First-principles data

DFT-r2SCAN gives neutral V(Zn) (6-fold site) in Zn2TiO4 (space group P4322, No. 95) (28-atom cell) an average outward relaxation of the first-neighbor shell around the defect of 0.115 angstrom and a maximum host-atom displacement of 0.154 angstrom.